According to DFT (r2SCAN), Ge5Si (P-3m1) (-2% biaxial strain in the (0001) plane) has a volume of 21.5 Å³ per atom. According to DFT-PBE, a nanosheet of Bi1 S3 Sb1 (using the BiSbSe3 cell parameters) has a theoretical band gap of 0.59 eV.